Simulation summary

HSE06 on r2SCAN+rVV10 geometries predicts that B1-phase AlN with B occupying 2.08% of cation sites (stress-free, one quasi-random Al47BN48 cell) (remark: this method missed its lab check) has a calculated bandgap energy (counting any defect levels) of 4.93 eV. r²SCAN predicts that Y-doped wurtzite Al0.67Sc0.33N with Y on 8.33% of cation sites ((0001) film at +3% biaxial strain, one quasi-random Al28Sc16Y4N48 cell) (remark: the same calculation in r2SCAN+rVV10 missed its lab check) has an ε_xx^∞ (x ⊥ c) of 5.26 and an electronic dielectric constant along [0001] of 5.54. transition-state theory on rev-vdW-DF2//r2SCAN+rVV10 (no better than guessing on published processes) gives the initial uptake of tetraisopropoxohafnium with no inhibitor on clean Cu(111) vs. β-Si3N4(0001) bearing 6.0 OH/nm² and 6.0 NH/nm² (precursor at 10 Pa) (remark: this method missed its lab check on sticking probabilities; first steps on ideal surfaces, not a film's selectivity; the limits are for a further step that takes 1 s or no time; the slab has a lower form; this approach missed its lab check on selectivity; uptake on Cu(111) may be too high) a lower bound of log10 of the Cu(111)-to-hydroxylated-Si3N4 uptake-rate ratio at 150 °C of -2.8, a lower bound of log10 of the Cu(111)-to-hydroxylated-Si3N4 uptake-rate ratio at 250 °C of -3.8, a lower bound of log10 of the Cu(111)-to-hydroxylated-Si3N4 uptake-rate ratio at 350 °C of -3.7, an upper limit of the base-10 logarithm of the rate of uptake on Cu(111) relative to that on hydroxylated Si3N4 at 150 °C of 0.0, an upper limit of the base-10 logarithm of the rate of uptake on Cu(111) relative to that on hydroxylated Si3N4 at 250 °C of -0.6 and an upper limit of the base-10 logarithm of the rate of uptake on Cu(111) relative to that on hydroxylated Si3N4 at 350 °C of -1.0. CCSD(T)//ωB97X-D3(BJ) predicts that gaseous WF3 (name: tungsten trifluoride) (remark: not checked against measurements; a ground state's spin is unsure) has an IP_vert of 9.04 eV, an E(neutral) − E(anion) with both at the neutral equilibrium geometry of 1.27 eV and an AEA of 1.31 eV.